Computed values

formula, space group, system, theory, remark, result
In6Ga2N5As3, P3m1, "neutral indium vacancy (V_In) (site 3 of 6), 48-atom cell", r2SCAN, -, mean outward NN displacement Δr around the defect 0.400 Å; displacement d_max of the most displaced host atom 0.408 Å
BaSr3Pd, I4mm, "neutral strontium vacancy (V_Sr) (9-fold site), 25-atom cell", r2SCAN, -, mean outward NN displacement Δr around the defect -0.068 Å; displacement d_max of the most displaced host atom 0.429 Å
pyrite-type PtP2, Pa-3, "neutral P vacancy, 24-atom cell", r2SCAN, -, mean outward NN displacement Δr around the defect 0.042 Å; displacement d_max of the most displaced host atom 0.058 Å
Ga8As3Sb5, Amm2, "neutral Ga vacancy (site 2 of 6), 32-atom cell", r2SCAN, -, mean outward NN displacement Δr around the defect -0.240 Å; displacement d_max of the most displaced host atom 0.318 Å
Ga5AlP5As, P3m1, "neutral arsenic-on-gallium antisite (As_Ga) (site 3 of 5), 48-atom cell", r2SCAN, -, mean outward NN displacement Δr around the defect 0.124 Å; displacement d_max of the most displaced host atom 0.153 Å
YScB4, P6/mmm, "neutral Y vacancy, 24-atom cell", r2SCAN, -, mean outward NN displacement Δr around the defect 0.005 Å; displacement d_max of the most displaced host atom 0.033 Å
Rh3CuAl4, Pmmm, "neutral rhodium-on-aluminum antisite (Rh_Al) (next to 8 Rh), 32-atom cell", r2SCAN, -, mean outward NN displacement Δr around the defect 0.070 Å; displacement d_max of the most displaced host atom 0.089 Å
Ti2WCu, P4/mmm, "neutral titanium-on-copper antisite (Ti_Cu), 32-atom cell", r2SCAN, -, mean outward NN displacement Δr around the defect 0.003 Å; displacement d_max of the most displaced host atom 0.096 Å
La10In3Sb3, P-62m, "neutral In-on-La antisite (14-fold site), 32-atom cell", r2SCAN, -, mean outward NN displacement Δr around the defect -0.036 Å; displacement d_max of the most displaced host atom 0.441 Å
Ca2Rh3NiGa4, P-4m2, "neutral gallium vacancy (V_Ga) (site 2 of 3), 30-atom cell", r2SCAN, -, mean outward NN displacement Δr around the defect -0.182 Å; displacement d_max of the most displaced host atom 0.183 Å
Mg3La3PdAu2, P31m, "neutral gold vacancy (V_Au), 54-atom cell", r2SCAN, -, mean outward NN displacement Δr around the defect 0.040 Å; displacement d_max of the most displaced host atom 0.078 Å
Sr2PtNi3Sb4, P-4m2, "neutral antimony-on-nickel antisite (Sb_Ni) (5-fold site), 30-atom cell", r2SCAN, -, mean outward NN displacement Δr around the defect 0.293 Å; displacement d_max of the most displaced host atom 0.734 Å
CoBiAsO5, P-1, "neutral cobalt-on-arsenic antisite (Co_As), 32-atom cell", r2SCAN, -, mean outward NN displacement Δr around the defect 0.139 Å; displacement d_max of the most displaced host atom 0.198 Å
Mg3ZnAl3Ge2, P31m, "neutral Zn-on-Al antisite, 27-atom cell", r2SCAN, -, mean outward NN displacement Δr around the defect -0.013 Å; displacement d_max of the most displaced host atom 0.044 Å
TiAu9, C2/m, "neutral gold vacancy (V_Au) (site 2 of 5), 30-atom cell", r2SCAN, -, mean outward NN displacement Δr around the defect -0.057 Å; displacement d_max of the most displaced host atom 0.127 Å
HgZn5S4Te2, R3, "neutral mercury-on-sulfur antisite (Hg_S) (site 1 of 2), 24-atom cell", PBEsol, -, mean outward NN displacement Δr around the defect 0.215 Å; displacement d_max of the most displaced host atom 1.269 Å
ScHfZr6, Amm2, "neutral Zr-on-Sc antisite, 32-atom cell", r2SCAN, -, mean outward NN displacement Δr around the defect -0.002 Å; displacement d_max of the most displaced host atom 0.013 Å
TiNb2WAl12, Cmm2, "neutral tungsten-on-niobium antisite (W_Nb) (site 2 of 2), 48-atom cell", r2SCAN, -, mean outward NN displacement Δr around the defect -0.010 Å; displacement d_max of the most displaced host atom 0.021 Å
CaPb4S5, Immm, "neutral Ca-on-Pb antisite (site 2 of 2), 30-atom cell", r2SCAN, -, mean outward NN displacement Δr around the defect -0.087 Å; displacement d_max of the most displaced host atom 0.107 Å
Mg2YPd4Sn, R-3m, "neutral magnesium vacancy (V_Mg), 32-atom cell", r2SCAN, -, mean outward NN displacement Δr around the defect -0.007 Å; displacement d_max of the most displaced host atom 0.357 Å
V4Co5Sb5, I-4, "neutral Sb-on-V antisite, 28-atom cell", r2SCAN, -, mean outward NN displacement Δr around the defect 0.053 Å; displacement d_max of the most displaced host atom 0.105 Å
La2NiCdSb4, P-4m2, "neutral nickel-on-antimony antisite (Ni_Sb) (site 2 of 3), 32-atom cell", r2SCAN, -, mean outward NN displacement Δr around the defect -0.151 Å; displacement d_max of the most displaced host atom 0.335 Å
Ag3TaSe2Te2, Cmm2, "neutral selenium-on-silver antisite (Se_Ag) (site 1 of 2), 32-atom cell", PBEsol, -, mean outward NN displacement Δr around the defect 0.179 Å; displacement d_max of the most displaced host atom 1.304 Å
Cd2Zn4SeTe5, P3m1, "neutral cadmium vacancy (V_Cd) (site 2 of 2), 36-atom cell", r2SCAN, -, mean outward NN displacement Δr around the defect -0.316 Å; displacement d_max of the most displaced host atom 0.328 Å
Sr3Ni4Sb4, I-42m, "neutral nickel-on-antimony antisite (Ni_Sb), 33-atom cell", r2SCAN, -, mean outward NN displacement Δr around the defect -0.074 Å; displacement d_max of the most displaced host atom 0.365 Å
Zr6GaAl, P-6m2, "neutral aluminum-on-gallium antisite (Al_Ga), 48-atom cell", r2SCAN, -, mean outward NN displacement Δr around the defect 0.004 Å; displacement d_max of the most displaced host atom 0.004 Å
TaZrS4, P2/m, "neutral zirconium vacancy (V_Zr), 24-atom cell", r²SCAN+D3(BJ), -, mean outward NN displacement Δr around the defect -0.010 Å; displacement d_max of the most displaced host atom 0.145 Å
ZnGa3Al12, P4/mmm, "neutral Al vacancy (site 1 of 5), 32-atom cell", r2SCAN, -, mean outward NN displacement Δr around the defect -0.074 Å; displacement d_max of the most displaced host atom 0.129 Å
Rb2CdCl2Br2, I4/mmm, "neutral rubidium vacancy (V_Rb), 35-atom cell", r2SCAN, -, mean outward NN displacement Δr around the defect 0.128 Å; displacement d_max of the most displaced host atom 0.218 Å
Ti3Fe, Cmcm, "neutral titanium vacancy (V_Ti) (14-fold site), 24-atom cell", r2SCAN, doubtful: the result may have an error that comes from the set-up or the analysis, mean outward NN displacement Δr around the defect -0.066 Å
RuAuZn2, P4/mmm, "neutral ruthenium-on-gold antisite (Ru_Au), 32-atom cell", r2SCAN, -, mean outward NN displacement Δr around the defect -0.032 Å; displacement d_max of the most displaced host atom 0.044 Å
PtPdSi2, P21/m, "neutral Pt vacancy, 32-atom cell", r2SCAN, -, mean outward NN displacement Δr around the defect -0.096 Å; displacement d_max of the most displaced host atom 0.229 Å